DFT-PBE predicts that SrPbRu<sub>2</sub>O<sub>6</sub> (I-42m) has a cell volume per atom of 12.5 Å3/atom. PBE+D3(BJ) predicts that SnSSe (P-3m1) (-0.8% biaxial strain in the (0001) plane) (remark: doubtful) has a mean electronic dielectric constant ε<sub>∞</sub> of 10.10. AM05 predicts that WNbC<sub>2</sub> (R-3m) has an electronic density of states near the Fermi level (within about 0.2 eV) of 0.428 states/eV per atom and a mean Fermi speed of 6.971 10⁵ m/s. DFT-r2SCAN gives Hf3ZrN2 (Amm2) a lattice parameter along the a axis of 3.255 Å, a unit-cell parameter b of 7.510 Å, a cell length c of 7.596 Å, a calculated density of 11.71 g/cc, an average distance from each atom to its closest neighbor of 2.229 Å and a smallest first-neighbour distance of zirconium of 2.266 Å. GW (G0W0@LDA) predicts that 1T-hafnium(IV) sulfide (biaxially strained by +1.6% in the (0001) plane) has a calculated direct band gap of 2.865 eV. DFT (LDA) gives TiSi<sub>2</sub>O<sub>6</sub> (C222) (C222 configuration, 67% heteroatomic pairs) a lattice parameter along the a axis of 5.124 Å, a unit-cell parameter b of 9.369 Å, a cell length c of 5.798 Å, a calculated density of 2.387 g/cc and an average distance from each atom to its closest neighbor of 1.634 Å. DFT-PBEsol predicts that NaAgAl<sub>2</sub>S<sub>4</sub> (C2/m) (P = 1 GPa) has a lattice parameter along the a axis of 14.23 Å, a unit-cell parameter b of 3.491 Å, a cell length c of 6.032 Å, a calculated density of 3.797 g/cc, an average distance from each atom to its closest neighbor of 2.487 Å and a mean distance d<sub>avg</sub> of the 6 nearest atoms from the Al site of 2.417 Å. When La2O3 (P-3m1) is measured, the band gap is 5.7 eV. DFT-PBE predicts that hexagonal lanthanum sesquioxide has a calculated band gap E<sub>g</sub> of 3.82 eV.